{"formula": "HCO adsorbed on Rh(111) precovered with 1.9 acac per nm²", "case": "1.57 nm² cell, acac: acetylacetonate", "xc": "RPBE//rev-vdW-DF2", "remark": "the same calculation in rev-vdW-DF2 missed its lab check on clean surfaces", "energy of formation from CH4(g), H2O(g) and H2(g) [eV]": 2.14}